First-principles data

Crystal & Symmetry & Case & Functional & Energy of formation [eV] \\
\hline
In3P2Sb & I-4m2 & neutral P vacancy, 30-atom cell, from the pure elements & PET-OMAD-S+D3(BJ) (machine-learned potential) & 2.1 \\